Compound; Symmetry; System; Functional; Enthalpy of solution of Bi [eV]; Solution energy of Bi at the solubility limit [eV]; Volume change per Bi solute atom [Å³]
Co28Al; I-43m; isolated Bi solute atom; r2SCAN; 2.13; 2.13; 10.1
YZrN2; R-3m; dilute Bi solute; PBEsol; 3.48; 3.48; 4.4
MgZr6Sn; P-6m2; isolated Bi solute atom; r2SCAN; -1.19; 0.11; 3.1
CoNi7Si8; P-1; dilute Bi solute; r2SCAN; 2.56; 2.56; 14.0
Ti3GaC; Cmcm; dilute Bi solute; r2SCAN; -0.64; 0.04; 8.2